First-principles data

formula & space group & system & theory & remark & result \\
\hline
SnZn$_2$S$_4$ & I$\bar{4}$, tetragonal & - & a calculation of effective masses (r2SCAN on HSE06's structure, without spin-orbit coupling) & - & splitting between the top two valence bands at the VBM 0.00 eV \\
Ni2TiSi & P63/mmc & (0001) surface & DFT-r2SCAN & on the Ti side of (0001), O next to Ti, H to Ni & r²SCAN co-adsorption energy of adjacent H$_2$O fragments -2.60 eV \\
In$_3$La$_7$ & Immm, orthorhombic & - & r2SCAN+rVV10 & - & ΔE$_f$ -0.45 eV/atom \\
hexagonal TlY$_{4}$N$_{3}$ & P6$_{3}$/mmc, #194 & - & DFT-r2SCAN & - & incompressibility 118 GPa \\
Ga4AsP3 & P-43m & - & DFT-r2SCAN & - & ΔE$_f$ -0.50 eV/atom \\
SmOI (samarium(III) oxyiodide) & P4/nmm, tetragonal & - & r2SCAN+rVV10 & - & ΔE$_f$ -3.03 eV/atom \\
SnCsIO$_6$ & P312, trigonal & - & the study of doping limits (r2SCAN+rVV10, against HSE06's band edges) & - & p-type doping limit above the VBM 0.89 eV \\
Al$_2$GaSb$_3$(010) surface & Cc, monoclinic & - & RPBE & - & ΔE_H (RPBE) 0.52 eV \\
MgCdSeS & P3m1 & (11-20) surface & DFT-r2SCAN & - & E$_{vac}$ − E$_{VBM}$ 6.11 eV \\
NiRu2Al3 & Cmmm & (100) surface, no spin & DFT-r2SCAN & - & WF 4.78 eV \\
Al$_2$Nb$_3$TiC$_2$ & P3m1, trigonal & - & DFT-r2SCAN & - & ΔE$_f$ -0.66 eV/atom \\
hexagonal Ga2S3 & P61 & Co on Ga's site & r2SCAN, against HSE06's band edges & - & energy of the defect's acceptor level (E$_{VBM}$ = 0) 0.82 eV; energy separation between the deepest defect level and the nearest band edge 0.82 eV \\
Al$_3$Cu$_2$Ba(110) surface & Cmcm, orthorhombic & sites: 1 & RPA, on RPBE's structures & - & ΔE_H* (RPA) -0.78 eV \\
Bi$_4$As$_2$S$_3$ & P$\bar{3}$m1, trigonal & - & r2SCAN+rVV10 & - & minimum swap energy ΔE$_{swap}$ over pairs of unlike atoms 1.22 eV \\
Gd$_2$CaTe$_4$ & C2/m, monoclinic & - & r2SCAN+rVV10 & - & ρ$_{calc}$ 5.86 g/cm³; E$_{hull}$ (compound itself excluded from the hull) 10 meV/atom; atomisation energy per atom 4.69 eV/atom \\
T2-Nb$_5$SiB$_2$ & - & - & DFT-r2SCAN & - & incompressibility 227 GPa \\